compound  case  theory  height above the adsorbate-free surface's top heavy atom [Å]
bare GaN(101̄0) surface  F atom (bonded to C; F-C 1.36 Å; one of 2 alike) of intact adsorbed hexafluorobutadiene, coverage 1.01 per nm²  r2SCAN+rVV10  3.1